Zr (zirconium) (space group P6₃/mmc, #194), W on Zr's site at the prismatic ⟨a⟩ edge dislocation, 1/3⟨11-20⟩(11̄00) slip system, line direction ξ = [0001], 1 defect per 10.2 Å of line length | DFT-PBEsol | shortest interatomic distance to W at the core: 2.66 Å | Löwdin charge on W at the dislocation core: -0.01 e | separation between the most favourable binding site and the centre of the dislocation core: 1.6 Å | ΔV/V (Voronoi) of its most favorable site in the clean core: -4.2 %
tungsten interstitial in hydrogenated silicon nitride glass (SiN:H), 20 at.% hydrogen, q = +1, average of the lowest-energy sites of the cells | DFT-r2SCAN (remark: this method missed its lab check; the glass is a bond-switching model) | separation of the tungsten atom from its closest neighbor: 1.73 Å